Simulation summary

HfRuI$_6$ [P$\bar{3}$1m, no. 162]
functional: HLE16
remark: doubtful
m$_h$* (harmonic average over directions): 7.621 m₀

ordered Ge$_{0.125}$Si$_{0.875}$C [P$\bar{4}$m2, no. 115]
functional: TASK
m$_h$* (harmonic average over directions): 1.103 m₀

NaSrAs [F-43m]
functional: r2SCAN meta-GGA
remark: doubtful
m$_h$* (harmonic average over directions): 1.281 m₀

YScInN$_3$ [P3m1, no. 156]
functional: DFT-LDA
remark: doubtful
m$_h$* (harmonic average over directions): 0.413 m₀